According to r²SCAN-L, ordered Zr0.5Ti0.5Br4 [P2] (remark: doubtful: it includes the strain energy of another functional's geometry) has an E_form of -1.6 eV atom⁻¹. At the vdW-DF-C09 level, Ba2PdLi [R3m] shows an E_form of -0.3 eV atom⁻¹. According to r²SCAN, NaAg4Br5 [I4/mmm] (remark: without LO-TO splitting) has a maximum zone-center phonon frequency (no LO-TO splitting) of 168 cm^-1. According to r²SCAN, HfNb3CN3 [P3m1] has a DOS near EF (about ±0.2 eV) of 0.395 states/eV per atom. According to AM05, TiZnIn2 [P4/mmm] has an E_form of -0.2 eV atom⁻¹. According to r²SCAN, ZnIn2SnN4 [I-4] has an E_form of -0.1 eV atom⁻¹. According to MVS, SiBr4 [I-42m] has a computed E_gap of 5.5 eV. According to r²SCAN+rVV10, InMnGaF6 [P312] (ε_biax = -1.5% in the (0001) plane) has a net spin moment of 0.6 μB/atom. At the r²SCAN level, InGaAlN3 [P63mc] shows a lowest optical phonon frequency at Γ (imaginary shown as negative) of 56.77 cm^-1, an average κL at 300 K of 72.50 W/mK, a lattice thermal conductivity perpendicular to the c axis at 300 K of 86.31 W/mK and an orientation-averaged phonon thermal conductivity at 300 K for isotopically pure material of 74.45 W/mK. According to PBEsol, Cu3Au-type Mn3Ge (+2.4% uniaxial deformation along [001], cell otherwise fixed) has a lowest optical phonon frequency at Γ (imaginary shown as negative) of 177.1 cm^-1. According to optB88-vdW, ZrPt2Se4Te2 [P3m1] has a computed E_gap of 0.0 eV. According to WC, SrCaS2 [P4/mmm] (+3% biaxial strain in the (001) plane, other dimensions held) has a total energy per atom referenced to zero strain of 17.68 meV atom⁻¹ and an average in-plane normal stress (+ tensile, − compressive) of 3.716 GPa.